[HISS] monoclinic zirconia (P21/c), Si substituting for Zr, spin magnetic moments of 0 and 1 μB in charge states 0 and -1, respectively, metastable in charge state 0 (remark: from an extrapolated curve; such barriers missed their lab check, and real ones can be far lower): ΔE_b for electron capture, q = 0 (classical, from potential energy curves along the configuration coordinate) = 0.28 eV, Marcus barrier height for electron trapping at the defect with charge 0 = 0.14 eV